Computed values

Within r2SCAN, La3NiAlO7 in P63 (remark: the magnetic order is undecided) is found to have a largest atomic moment of 1.57 μB, a magnetisation of 0.14 T and a lead of parallel spins over the best other order of 0.0 meV per magnetic atom. Within r²SCAN+rVV10, tin vanadium bromide (SnV2Br6) in #163 is found to have a largest atomic moment of 2.50 μB, a magnetisation of 0.00 T and a lead of parallel spins over the best other order of -110 meV per magnetic atom.